Simulation summary

InGaZnO$_4$ in the amorphous phase, Ga atom (bonded to 4 O; 2.40 Å from the defect) at interstitial H (charge -1; as a hydroxyl; nearest metals Ga at 2.4 Å, Ga at 2.4 Å, Zn at 2.6 Å, Zn at 3.1 Å and Zn at 3.1 Å)
functional: r²SCAN
remark: such values missed their lab check; a learned potential made the glass; metals trap two of the electrons, and in HSE06 such forms are almost never as stable as charge +1; includes a lasting rearrangement of the glass
⁷¹Ga NMR quadrupolar coupling parameter C_Q: 19.8 MHz
EFG asymmetry parameter η: 0.12